First-principles data

* Zr2GeTe in P63/mmc: r²SCAN D_calc 7.00 g cm⁻³, signed distance to the hull of all other phases (positive above) -22 meV/atom, cohesive energy per atom 5.40 eV/atom, electronic density of states at the Fermi level N(EF) 0.29 per eV per atom
* Y5Al2Bi2 in Cmce: PBEsol D_calc 6.19 g cm⁻³, signed distance to the hull of all other phases (positive above) 12 meV/atom, electronic density of states at the Fermi level N(EF) 0.82 per eV per atom
* HfMn6Sn6 in P6/mmm: r²SCAN D_calc 8.37 g cm⁻³, signed distance to the hull of all other phases (positive above) 15 meV/atom, cohesive energy per atom 3.56 eV/atom, electronic density of states at the Fermi level N(EF) 0.77 per eV per atom
* yttrium hafnium nitride Y5Hf3N8 in R-3m: r²SCAN D_calc 8.54 g cm⁻³, signed distance to the hull of all other phases (positive above) 7 meV/atom, cohesive energy per atom 6.85 eV/atom, electronic density of states at the Fermi level N(EF) 0.20 per eV per atom
* Be2Ge2AsP3 in C2: r²SCAN D_calc 3.81 g cm⁻³, signed distance to the hull of all other phases (positive above) 4 meV/atom, cohesive energy per atom 3.86 eV/atom
* Pt3In7 in Im-3m: r²SCAN D_calc 10.74 g cm⁻³, signed distance to the hull of all other phases (positive above) 14 meV/atom, cohesive energy per atom 3.92 eV/atom, electronic density of states at the Fermi level N(EF) 0.19 per eV per atom
* HfZr in Pmma: r²SCAN D_calc 9.77 g cm⁻³, signed distance to the hull of all other phases (positive above) 32 meV/atom, cohesive energy per atom 6.02 eV/atom, electronic density of states at the Fermi level N(EF) 0.66 per eV per atom
* HfSn intermetallic in P213: PBEsol D_calc 11.26 g cm⁻³, signed distance to the hull of all other phases (positive above) 103 meV/atom, electronic density of states at the Fermi level N(EF) 0.89 per eV per atom
* cobalt gallium germanide CoGaGe2 in Cmcm: r²SCAN D_calc 7.65 g cm⁻³, signed distance to the hull of all other phases (positive above) 167 meV/atom, cohesive energy per atom 3.77 eV/atom, electronic density of states at the Fermi level N(EF) 0.32 per eV per atom
* 211 MAX phase Ta2AlC: r²SCAN D_calc 11.67 g cm⁻³, signed distance to the hull of all other phases (positive above) 5 meV/atom, cohesive energy per atom 7.37 eV/atom, electronic density of states at the Fermi level N(EF) 0.31 per eV per atom; vs experiment: density = 11.82 g/cm³
* Mg2PN3 in Cmc21: r²SCAN D_calc 3.12 g cm⁻³, signed distance to the hull of all other phases (positive above) -244 meV/atom, cohesive energy per atom 4.65 eV/atom
* NASICON-type AgHf2(PO4)3: r²SCAN D_calc 4.87 g cm⁻³, signed distance to the hull of all other phases (positive above) -27 meV/atom, cohesive energy per atom 6.11 eV/atom
* hafnium zirconium carbide HfZrC in C2/m: r²SCAN D_calc 9.27 g cm⁻³, signed distance to the hull of all other phases (positive above) 41 meV/atom, cohesive energy per atom 7.28 eV/atom, electronic density of states at the Fermi level N(EF) 0.58 per eV per atom
* delta′-SrSiO3 in P21/c: r²SCAN D_calc 3.98 g cm⁻³, signed distance to the hull of all other phases (positive above) 26 meV/atom, cohesive energy per atom 6.24 eV/atom; vs experiment: SrSiO3 (monoclinic, C2/c): density = 3.65 g/cm³
* vanadium carbide V4C in I41/amd: r²SCAN D_calc 6.08 g cm⁻³, signed distance to the hull of all other phases (positive above) 95 meV/atom, cohesive energy per atom 5.51 eV/atom, electronic density of states at the Fermi level N(EF) 0.51 per eV per atom
* barium zirconium titanium oxide Ba4ZrTi3O12 in I4mm: r²SCAN D_calc 6.06 g cm⁻³, signed distance to the hull of all other phases (positive above) 7 meV/atom, cohesive energy per atom 6.55 eV/atom